Computed values

hafnon (HfO₄Si), Sb-for-Hf substitution, charge 0, spin 1/2, about D2d symmetry, nucleus: O with 1 Si at 1.62 Å, 1 Hf at 2.11 Å and 1 Sb at 2.31 Å, 2.31 Å from the atom with the most spin, mean of 4 alike / r2SCAN on HSE06 geometries (remark: this charge is never the stable one; in a test radical the isotropic part was over 25% off the all-electron value) / isotropic ¹⁷O hyperfine coupling a -24.1 MHz / axial ¹⁷O hyperfine coupling b (A∥ = a + 2b) -8.98 MHz
the transition state of the gas-phase silylation Pt(CH3)2(cod) + SiHCl3 → Pt(SiCl3)(CH3)(cod) + CH4, singlet path, step 2 of 2; cod: 1,5-cyclooctadiene / ωB97X-D3(BJ) / magnitude of the imaginary frequency 890 cm-1 / Pt-H distance (additional bond between the two reactants) 1.60 Å / Pt-H Mayer bond order (additional bond between the two reactants) 0.59 / total Hirshfeld charge on the first reactant's atoms 0.26 e
Zr-doped GaN (P63mc, 2.78% of Ga sites substituted, 1.2×10²¹ cm⁻³), periodically repeated neutral dopants, lattice constants fixed at the undoped r2SCAN values, no SOC / HSE06 on r2SCAN geometries (remark: not checked against measurements) / Fermi level above the conduction band edge (undoped host with as many electrons in jellium) 1.370 eV
iridium silicide (IrSi) (space group #62), vacancy-assisted Pd migration, Si-substitutional, in a pair with V_Si, axes chosen so that c > a > b, rich limits at Δμ_i = 0 or zero vacancy formation energy, whichever is reached first, without other compounds / RPBE on r2SCAN geometries (remark: the same calculation in r2SCAN missed its lab check; an upper bound; diffusion in real samples may be far faster) / activation energy of diffusion with equilibrium vacancies (Ir-rich) 2.18 eV / activation energy of diffusion with equilibrium vacancies (Si-rich) 3.51 eV
shorted capacitor of polar (Pca21) Hf0.5Zr0.5O2 (001) on Ti-ended TiN(111) and under Nb-ended NbN(111), 8 cation planes thick, ordered alloy, rock-salt TiN and rock-salt NbN strained to fit the film, abrupt single-domain model, polarization counted from cubic fluorite, at the bottom electrode / spin-polarized r2SCAN+rVV10 on geometries relaxed without spin (remark: the same calculation in r2SCAN+rVV10 missed its lab check; an electrode reconstructed; electrons in the film probably pin an interface's barrier; includes any change in the interface's bonding) / change in the electron barrier on polarization switching (pointing away from the electrode minus toward it) 0.43 eV
bare Co(0001) facet, reaction TiCl4 → TiCl3* + Cl* (dissociative adsorption), cell cross-section 0.84 nm² parallel to the surface / r2SCAN+rVV10 (remark: not checked against measurements) / adsorption energy before reaction (negative if bound) -2.69 eV / reaction energy (from the separated reactants to the product) -2.68 eV / reaction energy (from the separated reactants to the product, at the best site found) -2.75 eV
m-O₂Zr, Ni-for-Zr substitution, charge -1, spin 1/2, about C1 symmetry, nucleus: Zr with 7 O at 2.05 to 2.30 Å, 3.8 Å from the atom with the most spin / PBEsol on HSE06 geometries (remark: not checked against measurements) / quadrupole coupling eQVzz/h of ⁹¹Zr -27.3 MHz
amorphous In-Zn-O with In:Zn = 1:1, O atom (of a hydroxyl; neighbours Zn at 2.01 Å (which has 3 O), In at 2.17 Å (5 O); H at 1.001 Å; 1.0 Å from the defect) at an O vacancy holding two H (charge +2; as one H on metal and a hydroxyl; the missing O was bonded to 3 In and 1 Zn; nearest metals Zn at 1.8 Å, In at 2.2 Å, In at 2.3 Å, In at 2.8 Å and In at 3.0 Å) / HSE06 ΔSCF on r2SCAN geometries (remark: a learned potential made the glass; without the cell's charged background, about 0.2 eV higher per unit of positive charge) / core-level O 1s binding-energy shift (relative to its element's mean in the defect-free film) 1.42 eV
H_O-doped MgZnO₂ (Pmc21) at 6.25% site fraction, 2.6×10²¹ H/cm³, ordered alloy, periodic array of neutral dopants, site beside 2 Mg and 2 Zn, at the undoped r2SCAN lattice, site symmetry m, no spin-orbit coupling / TASK on r2SCAN geometries (remark: the same calculation in HSE06 missed its lab check; another form is close in energy, and other methods may prefer it) / optical effective mass of the electrons 0.707 m_e / unscreened plasma energy 2.27 eV
reaction Cu(hfac)2* + H* → Cu(hfac)* + Hhfac* on Cu(111), Hhfac: hexafluoroacetylacetone (enol), hfac: hexafluoroacetylacetonate / rev-vdW-DF2 (remark: this method puts whole depositions too far uphill) / reaction energy (each species adsorbed separately) 0.15 eV
one Ne atom on freestanding graphene bearing a divacancy whose 4 pore-rim carbon atoms have been exchanged for N / rev-vdW-DF2 on r2SCAN+rVV10 geometries (remark: r2SCAN+rVV10 missed its lab check on the few such cases measured) / adsorption energy (in its physisorption well, negative if bound) -0.049 eV
bixbyite In2O3 (space group Ia-3), Zn on In's site next to interstitial F, in its lowest form at each charge / DD-r2SCAN (remark: the supercell may bias an open shell's anisotropy; not checked against measurements) / lowest principal value of the elastic dipole (positive if it expands the crystal) (charge -1, Fermi level at the valence band top) 0.5 eV / middle principal value of the elastic dipole (positive if it expands the crystal) (charge -1, Fermi level at the valence band top) 4.0 eV / highest principal value of the elastic dipole (positive if it expands the crystal) (charge -1, Fermi level at the valence band top) 8.9 eV
SiO2 on Si(111) (model 2), Si atom (bonded to 3 O at 1.59 to 1.89 Å and 1 Si at 2.35 Å; 3.3 Å from the defect's centre; 0.6 Å into the amorphous SiO2 from the interface) at a Si dangling bond (backed by three O) (charge +1; 1.0 Å into the amorphous SiO2 from the interface) in a stack / r2SCAN ΔSCF on HSE06 geometries (remark: atoms' shifts narrowly missed their lab check; one small model of the interface; a final state kept from drawing electrons into an empty level; the frozen core made Si's shifts 12% too large in test molecules; includes this model's interface dipole) / core-level Si 2p binding-energy shift (relative to the mean line inside the Si without the defect) 3.79 eV
180-degree domain wall lying in (010) in ferroelectric Pca21 HfO₂, Pbca-like wall, tetragonal pattern reversed, no shift of polar layers, Δa/a = 0%, Δb/b = -1.5% / r²SCAN (remark: not checked against measurements) / barrier for the whole wall to move one step (with oxygen staying in its cation tetrahedron) 603.2 mJ/m² / change in polarization across the wall (with oxygen staying in its cation tetrahedron) 109.1 μC/cm²
Ge(111) terminated with one H per outermost Ge atom, etch step (*Ge)2GeI2 + I2(g) → (*Ge)GeI3 + *GeI (I2 breaking the Ge-Ge back bond; once the site has reacted with 1 HI), simulation cell with a 1.25 nm² cross-section parallel to the surface / HSE06-D3(BJ)//r2SCAN+rVV10 (remark: r2SCAN+rVV10 missed its lab check on barriers; a lower path may exist; other bonds change too) / activation barrier (from the adsorbed state) 1.52 eV / transition-state energy (relative to the separated reactants) 0.73 eV / overall barrier (largest rise from any state to a later one) 1.52 eV
zinc-blende InP (space group F-43m), N on P's site next to interstitial H, charge +1, atom: In with 1 N at 2.25 Å and 3 P at 2.54 to 2.58 Å, 2.3 Å from the defect / r2SCAN ΔSCF (remark: such values missed their lab check, which had only other elements; one k-point can split like atoms by about 0.3 eV) / core-level In 3d binding-energy shift (relative to the perfect crystal) 0.41 eV / initial-state part of the In 3d shift (relative to the perfect crystal) 0.30 eV / final-state (screening) part of the In 3d shift (relative to the perfect crystal) 0.11 eV
formation of C* and F* from surface-bound CF on the (0001) facet of Ru with preadsorbed I at an areal density of 5.9 nm⁻², 1.02 nm² of surface per periodic cell / harmonic transition-state theory on r2SCAN+rVV10//rev-vdW-DF2 (remark: the same calculation in rev-vdW-DF2 missed its lab check on clean surfaces' barriers) / log10 of the forward rate constant in s⁻¹ (200 °C) 1.5 / log10 of the forward rate constant in s⁻¹ (300 °C) 3.5 / log10 of the forward rate constant in s⁻¹ (400 °C) 5.0 / log10 of the backward rate constant in s⁻¹ (300 °C, per site at unit coverages) 0.6
wurtzite GaN with Sr on 25% of the cation sites and Si on 25% of the cation sites, stress-free, one quasi-random Ga24Sr12Si12N48 cell, single domain / r²SCAN (remark: not checked against measurements; functionals disagree widely) / piezoelectric constant e33 -0.50 C/m²
Si₃N₄(0001) (β phase, OH: 6.0 nm⁻², NH: 6.0 nm⁻²), Ti atom (in C8H25N4Ti; bonded to 4 N, and to O of the surface) of reacted Ti(NMe2)4 (turned into C8H25N4Ti (with H from the slab, on O)), adsorbed at an areal density of 0.67/nm² / r2SCAN ΔSCF on r2SCAN+rVV10 geometries (remark: its lab check passed, but had no case like this; the surface is metastable, as it has a lower form; its calibration, in a metal, may not carry over; other products may be lower; less sure for a transition metal in a compound) / core-level Ti 2p3/2 binding energy (from the vacuum level of the adsorbate-free surface, calibrated to one measured line) 461.23 eV
additional F atom in a-W₄N, averaged over supercells, no ZPE correction / RPBE on rescaled r2SCAN geometries (remark: not checked against measurements; an unconverged hop may be higher; a cell of the glass isn't fully settled; the settled glass's own saddles weren't calculated, which makes the barrier unsure; for H in metallic glasses such barriers are mostly above the measured ones; a learned potential made the glass) / activation energy of permeation (per atom, from F2 gas) 0.61 eV
tantalum boride (TaB₂) (space group #191), vacancy-assisted W migration, replacing tantalum, with a tantalum-site vacancy as its partner / optB86b-vdW on r2SCAN geometries (remark: the same calculation in r2SCAN missed its lab check) / activation energy of diffusion at a fixed vacancy concentration 5.46 eV
sphalerite-type ZnO with Na and Y occupying 8.33% and 8.33% of the cation sublattice, respectively, fully relaxed Zn₄₀Na₄Y₄O₄₈ supercell, one special quasi-random structure / DFT-LDA (remark: not checked against measurements) / energy relative to the wurtzite phase 15.2 meV per formula unit
the gas-phase ligand exchange SiH(CH3)3 + Si(CH3)3(N(CH3)2) → SiH(CH3)2(N(CH3)2) + Si(CH3)4 / PBE0-D3(BJ)//ωB97X-D3(BJ) (remark: not checked against measurements) / activation enthalpy at 298 K (from separated reactants, singlet path) 225.0 kJ/mol
MoO₂Cl₂ adsorbate on a clean TaC(100) substrate, molecularly adsorbed at 0.78 per nm² / r2SCAN+rVV10 / shortest bond from adsorbate Cl to surface Ta 2.54 Å / shortest bond from adsorbate O to surface Ta 1.99 Å / shortest bond from adsorbate Mo to surface C 1.96 Å / largest change in Mo-Cl bond length on adsorption 0.264 Å / largest change in Mo-O bond length on adsorption 0.200 Å
(110) CuI, reaction Cu* + PMe3(g) → Cu(PMe3)* at a top Cu atom (originally bonded to 3 I), simulation cell with a 1.52 nm² cross-section parallel to the surface / ωB97M-V//r2SCAN+rVV10 (remark: not checked against measurements; includes a rearrangement of the surface) / reaction energy of the ligand's uptake -1.22 eV
amorphous In-Zn-O with In:Zn = 2:1, In atom (bonded to 5 O at 2.07 to 2.34 Å), non-defective cell, melt-quench realization 8 / LAK on r2SCAN geometries (remark: such values missed their lab check, which had only other elements; a learned potential made the glass) / quadrupole coupling C_Q of ¹¹⁵In -237 MHz
aluminum nitride (AlN), Au-for-Al substitution, N↑ − N↓ equivalent to 2 μB at q = 0 and 1 μB at q = -1 / HSE (remark: such barriers missed their lab check, and real ones can be far lower) / Marcus capture barrier (hole capture at charge -1) 0.95 eV
amorphous In-Ga oxide (In:Ga = 1:2), O atom (bonded to 2 In and 1 Ga; 2.94 Å from the defect) at an O vacancy holding two H (charge 0; as two H on metals; the missing O was bonded to 1 In and 2 Ga; nearest metals Ga at 2.0 Å, Ga at 2.2 Å, In at 2.3 Å, Ga at 2.8 Å and Ga at 3.5 Å) / r²SCAN (remark: not checked against measurements; a learned potential made the glass; with the core hole its sign may differ) / initial-state O 1s binding-energy shift (relative to its element's mean in the defect-free film) -0.37 eV / initial-state O 1s binding-energy shift (relative to the same atom without the defect) 0.11 eV
short-circuited W(110)/Pca2_1-Hf₀.₅Zr₀.₅O₂(001)/W(110) heterostructure, 8 cation planes thick, ordered alloy, bcc W strained to fit the film, abrupt single-domain model, polarization counted from cubic fluorite, polarized from bottom to top, with one added H atom in the bottom electrode, one per 79 Å², neutral cell, planes counted from the interface that the polarization points away from / r2SCAN+rVV10 (remark: not checked against measurements) / mean cation Bader charge in cation plane 1 2.45 e / mean cation Bader charge in cation plane 2 2.67 e / mean cation Bader charge in cation plane 3 2.67 e / mean cation Bader charge in cation plane 4 2.67 e / mean cation Bader charge in cation plane 5 2.67 e / mean cation Bader charge in cation plane 6 2.67 e
CH₃CHC* → CH₂CHC* + H* on Rh(100) / harmonic transition-state theory on r2SCAN+rVV10//rev-vdW-DF2 (remark: the same calculation in rev-vdW-DF2 missed its lab check on barriers) / log10 of the forward rate constant in s⁻¹ (200 °C) 8.7 / log10 of the forward rate constant in s⁻¹ (300 °C) 9.4 / log10 of the forward rate constant in s⁻¹ (400 °C) 9.9 / log10 of the backward rate constant in s⁻¹ (300 °C, per site at unit coverages) 7.1
Zn-doped polar orthorhombic ZrO₂ (Pca2₁) with Zn on 3.12% of cation sites and charge-compensating vacancies on 1.56% of O sites, on a (001) polar-phase template at 0% epitaxial strain, in its own energetically favored orientation, one Zr₃₁ZnO₆₃ quasirandom configuration / GGA-PBEsol (remark: not checked against measurements) / energy relative to the polar Pca21 film 0.0 meV per formula unit
otherwise H-covered Si(001)-2×1, reaction GeH3C4H9(g) → GeH2C4H9* + H* (dissociative adsorption) at neighbouring atoms of two dimers in one row (bare Si and bare Si), 2.36 nm² cell / r2SCAN+rVV10 / zero-point correction to the adsorption energy before reaction 0.00 eV / zero-point correction to the reaction energy (from the separated reactants to the product) 0.02 eV